DFT results

a-InGaZnO (In:Ga:Zn = 3:1:1), O atom (neighbours Ga at 1.93 Å (which has 5 O), Zn at 2.08 Å (5 O), In at 2.18 Å (6 O), In at 2.34 Å (6 O)), defect-free, melt-quenched sample 7, broadened by 1 eV, energy scale aligned to the experimental peak of ZnO; LAK with a full core hole on r2SCAN geometries (remark: such values missed their lab check; a learned potential made the glass); location of the 5th of 5 maxima in the O K-edge absorption cross-section 545.4 eV
amorphous Ga-Zn oxide (Ga:Zn = 5:1), O atom (neighbours Ga at 1.82 Å (which has 4 O), Ga at 1.95 Å (4 O), Zn at 1.99 Å (4 O)), defect-free, quenched sample 6, 1 eV broadening, energy scale calibrated to ZnO's measured peak; r2SCAN with a full core hole (remark: such values missed their lab check; a learned potential made the glass); location of the 5th of 5 maxima in the O K-edge absorption cross-section 546.6 eV
amorphous In-Ga-Zn oxide (In:Ga:Zn = 5:1:3), O atom (neighbours Ga at 2.00 Å (which has 6 O), In at 2.14 Å (6 O), In at 2.19 Å (6 O), In at 2.25 Å (5 O)), defect-free, quenched sample 6, 1 eV broadening, energy scale calibrated to ZnO's measured peak; r2SCAN with half a core hole (remark: such values missed their lab check; a learned potential made the glass); location of the 5th of 5 maxima in the O K-edge absorption cross-section 547.2 eV